Simulation summary

* monoclinic Lu3 O12 Th1 V4 (space group Pm, no. 6), neutral missing oxygen atom, O-rich growth conditions: r2SCAN formation enthalpy 6.13 eV
* monoclinic Ba2 Ge3 O10 Si1 (space group Pc, no. 7): HSE06 theoretical Eg (direct) 5.35 eV, crystal density 4.32 g/cc, energy relative to competing phases 28 meV/atom
* Mn3Ge2O(PO4)6 (space group R-3): r2SCAN+U crystal density 3.20 g/cc, energy relative to competing phases 20 meV/atom
* monoclinic O16 Pb3 Pt2 Sn3 (space group P2, no. 3): HSEsol formation enthalpy -1.10 eV atom⁻¹
* orthorhombic barium chloride: r2SCAN net spin moment 0.00 μB per atom
* cubic C3 O5 Sc8 (space group P4₁32, no. 213): r2SCAN atomic volume 11.7 Å^3/atom
* tetragonal zinc indium sulfide (space group P4₁22, no. 91): r2SCAN+rVV10 formation enthalpy -0.78 eV atom⁻¹
* cubic Ir1 Os1 V1 Zn1 (space group F-43m, no. 216), temperature: 1600: PET-MAD, by classical dynamics mean linear thermal expansion coefficient from 300 to 1600 K by molecular dynamics with a universal interatomic potential 9.0 ×10⁻⁶ K⁻¹